Simulation summary

According to r2SCAN, S substituting for Al at the Σ5 (310)[001] symmetric tilt grain boundary in L12 Al3Sc (substituting for Al 0.2 Å from the boundary plane, one solute atom per 1.06 nm²) (remark: not checked against measurements) has a segregation energy from a substitutional site in bulk Al3Sc (negative if bound) of -1.65 eV.